First-principles data

## ZnO, layered hexagonal, buckling suppressed by constraint, cation-site dopants Na (8.33%) and Y (8.33%), no applied stress, one SQS realization with cell contents Zn40Na4Y4O48
PBEsol results
remark: not checked against measurements
a lattice parameter: 3.479 angstrom
lattice parameter c: 4.544 angstrom